DFT results

Crystal & Space group & Case & Method & Result \\
\hline
tetragonal Sb₂Al₂NAs₃ & P-4m2 & - & DFT (r2SCAN) & cell volume per atom 24 A^3/atom \\
cubic Xe & Fm-3m & at 4 GPa & rVV10 & hole effective mass (harmonic mean over directions) 0.745 m₀; Hill shear modulus 10.97 GPa; VRH Young's modulus 28.96 GPa; C11 34.60 GPa; C12 22.90 GPa \\